formula	space group	case	functional	remark	result	observed
ZrFe4Si2	P42/mnm	(001) surface, 3.7 Å film	HSE06 hybrid DFT	-	calculated VBM–CBM gap 0.00 eV	-
trigonal Cd4Hg2Se5Te	P3m1, trigonal	Ga_Hg (site 2 of 2), sublattice concentration 1/6	r2SCAN meta-GGA	-	substitutional energy -0.40 eV	-
Sc5As2Se2	Cmce	V substituting for Sc (next to 4 As and 2 Se), 1 in 20	r²SCAN+SOC	doubtful: it includes the strain energy of another functional's geometry	substitutional energy 1.35 eV	-
rhombohedral Sc2Pd2Sn	R-3m, rhombohedral	(0001)-oriented surface, 14.7 Å slab	r²SCAN+SOC	-	electronic density of states near the Fermi level (within about 0.2 eV) 0.576 states/eV per atom	-
monoclinic La2YSc	Cm, monoclinic	v_Y^{×}, 36-atom supercell, elemental reference states	r2SCAN meta-GGA	doubtful: it includes the strain energy of another functional's geometry	energy of formation 1.30 eV	-
RbLi2SbBr6	R-3	-	HSE06 hybrid DFT	-	calculated smallest direct gap 3.765 eV; directional harmonic mean hole mass ⟨1/mh*⟩⁻¹ 2.718 m_0	-
TiVO4	I41md	-	rSCAN	-	electronic density of states near the Fermi level (within about 0.4 eV) 0.281 states/eV per atom; near-EF spin polarization 99.76 %; maximum site-projected spin moment 1.050 Bohr magnetons	-
NbCo	Pnma	-	HSE06 hybrid DFT	-	calculated VBM–CBM gap 0.00 eV	-
triclinic Pb2CdS2Se	P1, triclinic	-	DFT (PBEsol)	doubtful: it relaxed to a cell whose proportions differ from the given one's by over 8%	atomic volume 25.6 A^3/atom	-
monoclinic TaNb6Mo2	C2/m, monoclinic	(100)-oriented surface, 19.5 Å slab	r2SCAN meta-GGA	-	electron work function 3.78 eV	-
trigonal In5GaP5As	P3m1, trigonal	v_Ga^{×}, 48-atom supercell, elemental reference states	r2SCAN meta-GGA	-	energy of formation 4.23 eV	-
Na3Sr3Sb2Bi	P-62m	(10-10) surface, 7.1 Å film	HSE06 hybrid DFT	-	mean nearest-neighbour distance 3.142 Å; separation of the film's two opposite outermost atomic planes 5.714 Å; shortest interatomic distance d_min 3.065 Å	-
TaMo2Se2Te4	P3m1	neutral Mo-on-Ta antisite, 36-atom cell, from the pure elements	rev-vdW-DF2	-	energy of formation 0.54 eV	-
monoclinic WMo4S10	Cm, monoclinic	sheet, 2-layer slab	r²SCAN+D3(BJ)	-	calculated VBM–CBM gap 1.26 eV	Mo0.8W0.2S2 (alloy, P63/mmc): optical gap = 1.82 eV (monolayer, PL emission energy, photoluminescence)
hexagonal Mg3IrGa3Ge2	P-62m, hexagonal	(10-10)-oriented surface, 17.7 Å slab	MGGAC	-	electron work function 4.07 eV	-
monoclinic Mo2WVSe5Te3	Pm, monoclinic	-	PET-MAD-S 1.6 (machine-learned potential)	doubtful: it includes the strain energy of another functional's geometry	ΔE_mix vs. Pm Mo3VSe5Te3 and Pm W3VSe5Te3 -5.897 meV/atom	-
tetragonal ZrTiSi2O8	I-4m2, tetragonal	-	DFT (PBEsol)	-	median optical excitation energy 7.346 eV	-
2H-YCuO2	-	vanadium incorporated on the copper sublattice, sublattice concentration 1/8	r²SCAN+rVV10	-	net μ_spin per cell 2 Bohr magnetons; maximum site-projected spin moment 1.500 Bohr magnetons	-
tetragonal Pt4GaSi	P4/mmm, tetragonal	Zn_Ga, sublattice concentration 1/4	DFT (PBEsol)	-	electronic density of states near the Fermi level (within about 0.4 eV) 0.218 states/eV per atom	-
cubic Ti6PdSb	Pm-3, cubic	Mg_Ti, x_Mg = 4.17%	r²SCAN-L	-	electronic density of states near the Fermi level (within about 0.4 eV) 1.169 states/eV per atom	-
monoclinic palladium diselenide (PdSe2)	P2_1/c, monoclinic	-	rVV10	-	a-axis length 4.260 Å; b lattice parameter 5.881 Å; unit-cell parameter c 6.023 Å	-
orthorhombic Li3TaNb2Co3Al3	Imm2, orthorhombic	-	r²SCAN+rVV10	doubtful	directional harmonic mean hole mass ⟨1/mh*⟩⁻¹ 0.400 m_0	-
orthorhombic Rh2Ag2Cu10TaAl	Fmm2, orthorhombic	-	DFT (PBEsol)	-	atomic volume 13.0 A^3/atom	-
cubic TaRu2In	Fm-3m, cubic	(110)-oriented surface, 4.5 Å slab	WC	doubtful: it includes the strain energy of another functional's geometry	surface formation energy 2.19 J/m^2	-
trigonal CaYPd8B2	P-31m, trigonal	-	DFT (PBEsol)	-	electronic density of states near the Fermi level (within about 0.4 eV) 0.304 states/eV per atom	-
tetragonal zircon bismuth orthovanadate	-	(100)-oriented surface, 11.0 Å slab	DFT-LDA	-	ionization energy 7.72 eV	-
orthorhombic Al4PAs2Sb	Amm2, orthorhombic	P_Al^{×} (next to 2 As and 2 P), 32-atom supercell, elemental reference states	vdW-DF2	doubtful: it includes the strain energy of another functional's geometry	energy of formation 3.21 eV	-
tetragonal Mg3La4Y	P4/mmm, tetragonal	(110)-oriented surface, 13.6 Å slab	HSEsol	doubtful: it includes the strain energy of another functional's geometry	surface formation energy 0.87 J/m^2	-
orthorhombic Ru3CuAl8	Immm, orthorhombic	(010)-oriented surface, 8.3 Å slab	r²SCAN+SOC	doubtful: it includes the strain energy of another functional's geometry	surface formation energy 1.71 J/m^2	-
kappa-phase Zr9Mo4O3	-	N_O, sublattice concentration 1/6	r²SCAN+SOC	-	electronic density of states near the Fermi level (within about 0.4 eV) 0.643 states/eV per atom	-
orthorhombic Zr3GeO	Cmcm, orthorhombic	-	DFT-LDA	-	calculated VBM–CBM gap 0.00 eV	-
hexagonal LaPt6Ga4	P-6m2, hexagonal	Li_Ga (9-fold site), sublattice concentration 1/12	r2SCAN meta-GGA	-	electronic density of states near the Fermi level (within about 0.4 eV) 0.380 states/eV per atom	-